crystal; case; method; remark; C_Q(¹¹⁵In) [MHz]; ηQ
glassy InGaZnO4; "In atom (bonded to 6 O; 3.50 Å from the defect) at interstitial H (charge -1; as H on metal; nearest metals Zn at 1.6 Å, Zn at 1.8 Å, Ga at 2.6 Å, Zn at 2.7 Å and In at 3.2 Å)"; DFT (r2SCAN); "such values missed their lab check, which had only other elements; a learned potential made the glass; usually not the lowest form at this charge"; -118; 0.57